Q: What does DFT-HSE06 give for Cs2BeI4 (space group C2/m)?
A: The computed electronic band gap is 4.56 eV.